LaBiAl₂O₆ [R32]; PBEsol (remark: without LO-TO splitting); highest zone-center phonon 734 cm-1
ZnGeO₃ (zinc metagermanate) [R3̄], on the lattice of ZnSnO3; PBE (remark: without LO-TO splitting); highest zone-center phonon 573 cm-1